CdK2GeO4 in I-4, (100) surface, 5.9 Å thin film by r²SCAN → surface energy 0.4 J/m²
CuCoMgO4 in Imma by AM05 → largest spin moment on one atom 0.643 μB
Pd8AgZn2 in C2/m, (100) surface, 19.6 Å film by r2SCAN+SOC → density of states within about 0.2 eV of the Fermi level 0.739 states/eV per atom
copper indium sulfide in R3m, neutral v_S center (next to 1 Cu and 3 In), 28-site supercell by r²SCAN → mean outward shift of the defect site's first shell of neighbours -0.183 Å, largest shift of a host atom 0.400 Å
Ca2Ga2O5 in Ima2 by r²SCAN → electron effective mass 0.33 electron masses
Cu5Mo in P4/mmm, (110) surface, 5.4 Å thin film by GGA-PBEsol → work function 4.6 eV
Sc4BBr3Cl2 in P-1, I_Br center (site 1 of 2), sublattice concentration 1/9 by MACE-MPA-0 (machine-learned potential) → substitution energy 0.9 eV
AgAu2Sr5 in Fmmm, Ni_Au center, sublattice concentration 1/8 by HSE → substitution energy 1.8 eV
NiRh4 in Immm, (001) surface, 19.7 Å thin film by HSE → calculated band gap 0.0 eV
BaPt4In in F-43m, neutral In vacancy, 24-atom cell by r²SCAN → density of states within about 0.4 eV of the Fermi level 0.399 states/eV per atom
Mn2SbVO6 in P2_1/c by GGA-PBEsol (remark: not the ground state) → longitudinal speed of sound in a polycrystal 6.936 km/s, transverse speed of sound in a polycrystal 3.509 km/s, elastic Debye temperature 532.1 K
Ti4Ta3NbC8 in C2/m by PET-OMat-S (machine-learned potential) → shear modulus (Hill average) 179.2 GPa, Young's modulus (Hill average) 440.8 GPa, Poisson's ratio (Hill average) 0.230
double perovskite CoCa2TeO6, (010) surface, 8.4 Å thin film by rMS-RPBEl → magnetic moment 0.4 μB per atom
SnPt4Sc5 in P4/mmm, (101) surface, 12.8 Å thin film by DFT-LDA (remark: doubtful: it includes the strain energy of another functional's geometry) → surface energy 1.9 J/m²
GeSi6C in Amm2 by DFT-LDA → density of states within about 0.4 eV of the Fermi level 0.118 states/eV per atom
PtV2Te6 in C2/m by rVV10 → calculated band gap 0.0 eV